DFT results

TaSi2C3 (100) [No. 119] (9.5 Å slab) was studied in DFT (PBEsol), where its mean density of states in a window of roughly ±0.2 eV centred on E_F equals 0.404 states/eV per atom.
Within HSE06 hybrid DFT, hydrogen incorporated on the oxygen sublattice (site 3 of 4) in Ga4CaO7 [No. 15] (site fraction 1/14) is found to have a calculated largest spacing between adjacent energy levels near the Fermi level of 4.180 eV and a calculated energy separation between the highest filled and lowest empty states of 0.000 eV.
TaSe2 [R-3m] was studied in SCAN+rVV10, where its mean density of states in a window of roughly ±0.4 eV centred on E_F equals 0.463 states/eV per atom.
Within DFT (PBEsol), GaIn2Sc6Al3N12 [No. 2] is found to have an E_f of -1.28 eV per atom.
Within r2SCAN+rVV10, bismuth incorporated on the selenium sublattice in NbCu3SeTe3 [No. 160] (site fraction 1/4) (remark: doubtful: it includes the strain energy of another functional's geometry) is found to have a substitution energy E_sub of 2.36 eV.
Within MACE-MPA-0+D3(BJ) (machine-learned potential), Ag2CdGeSe2Te2 [Fmm2] is found to have a volume of 28.8 Å^3/atom.
Within r2SCAN meta-GGA, a neutral Ge vacancy in TiPdGe [F-43m] (48-atom cell) is found to have an average displacement of first-nearest-neighbor atoms away from the defect site of -0.071 angstrom and a largest displacement of a host atom of 0.081 angstrom.
Within HSE06 hybrid DFT, the (001) surface of SrZrO3 [C2/c] (5.5 Å film) is found to have a VBM depth below vacuum of 6.86 eV.